| Crystal | Space group | Functional | Bulk modulus [GPa] |
|---|---|---|---|
| TiNbMo4 | Cmmm | PET-OMat-S (machine-learned potential) | 210 |